HSE06 hybrid DFT predicts that a Nb–H defect pair (Nb_Hf–H_i) in monoclinic hafnium oxide in P21/c (charge +1, spin 1/2, about C1 symmetry, nucleus: Hf with 7 O at 2.04 to 2.24 Å, 3.41 Å from the atom with the most spin) has a spin-up minus spin-down electron count in the atom's Voronoi cell of 0.003 electrons and a d-projected spin magnetization within the atom's PAW sphere of 0.003 electrons.